With DFT (PBEsol), we obtain for Ag at the grain boundary of a Σ5 (001) twist bicrystal of fcc Cu (1.56 solutes per nm² of boundary) (remark: the same calculation in r2SCAN missed its lab check) an E_seg at the most stable site (reference: most stable site in bulk Cu, negative = bound) of -0.51 eV.